First-principles data

PW6B95-D3(BJ)//ωB97X-D3(BJ) run on intermediate of the gas-phase ligand exchange Rh(Me-amd)(CO)2 + SiH3N(CH3)2 → Rh(N(CH3)2)(CO)2 + SiH3N(C(CH3)(NCH3))(CH3), singlet, with both the old and the new bonds; Me-amd: N,N'-dimethylacetamidinate (remark: not checked against measurements) finished: enthalpy relative to the separated reactants at 298 K = -9.7 kJ mol⁻¹
ωB97M-V//ωB97X-D3(BJ) run on Ta(NH2)F4···NH3 precursor complex on the gas-phase protolysis pathway to Ta(NH2)2F3 + HF, spin-zero state (remark: not checked against measurements) finished: enthalpy relative to the separated reactants at 298 K = -101.0 kJ mol⁻¹
ωB97M-V//ωB97X-D3(BJ) run on reactant complex of the gas-phase protolysis Ru(acac)3 + HCl → Ru(acac)2Cl + Hacac, doublet; Hacac: acetylacetone (enol), acac: acetylacetonate (remark: not checked against measurements) finished: enthalpy relative to the separated reactants at 298 K = -34.5 kJ mol⁻¹
ωB97M-V//ωB97X-D3(BJ) run on reactant adduct of the vapor-phase abstraction step Al(CH3)2Cl + NH2 → Al(CH2)(CH3)Cl + NH3, calculated as a doublet (remark: not checked against measurements) finished: enthalpy relative to the separated reactants at 298 K = -126.1 kJ mol⁻¹
PBE0-D3(BJ)//ωB97X-D3(BJ) run on pre-reaction complex of the gas-phase ligand exchange ZnCl2 + SiH(CH3)3 → ZnHCl + SiCl(CH3)3, spin-zero state (remark: not checked against measurements) finished: enthalpy relative to the separated reactants at 298 K = -38.2 kJ mol⁻¹
PBE0-D3(BJ)//ωB97X-D3(BJ) run on RC for the gas-phase protolysis MoO2I2 + CH3CH(CH3)OH → MoO2(CH3CH(CH3)O)I + HI, spin-zero state (remark: not checked against measurements) finished: enthalpy relative to the separated reactants at 298 K = -45.3 kJ mol⁻¹
r2SCAN-D4//ωB97X-D3(BJ) run on product complex of the vapor-phase ligand redistribution PtF6 + Al(CH3)2Cl → PtClF5 + Al(CH3)2F, triplet electronic state (remark: not checked against measurements; strong spin-orbit coupling is left out) finished: enthalpy relative to the separated reactants at 298 K = -392.7 kJ mol⁻¹
PBE0-D3(BJ)//ωB97X-D3(BJ) run on the reactant complex of the gas-phase silylation MoF5 + SiHCl3 → Mo(SiCl3)F4 + HF, doublet (remark: not checked against measurements) finished: enthalpy relative to the separated reactants at 298 K = -21.0 kJ mol⁻¹
ωB97M-V//ωB97X-D3(BJ) run on reactant complex of the oxidative addition Ir(Me-amd)(CO)2 + H2O → IrH(Me-amd)(OH)(CO)2 in the gas phase, singlet; Me-amd: N,N'-dimethylacetamidinate (remark: not checked against measurements) finished: enthalpy relative to the separated reactants at 298 K = -23.9 kJ mol⁻¹
r2SCAN-D4//ωB97X-D3(BJ) run on the reactant complex of the gas-phase oxidative addition RhH(CO)3 + N2H4 → RhH(NH2)2(CO)3, singlet (remark: not checked against measurements) finished: enthalpy relative to the separated reactants at 298 K = -66.9 kJ mol⁻¹
PBE0-D3(BJ)//ωB97X-D3(BJ) run on reactant complex of the gas-phase ligand exchange SnCl2 + SiH3N(CH3)2 → Sn(N(CH3)2)Cl + SiH3Cl, spin-zero state (remark: not checked against measurements) finished: enthalpy relative to the separated reactants at 298 K = -83.6 kJ mol⁻¹
PBE0-D3(BJ)//ωB97X-D3(BJ) run on Ti(OH)Br3···H2O precursor complex on the gas-phase protolysis pathway to Ti(OH)2Br2 + HBr, spin-zero state (remark: not checked against measurements) finished: enthalpy relative to the separated reactants at 298 K = -33.6 kJ mol⁻¹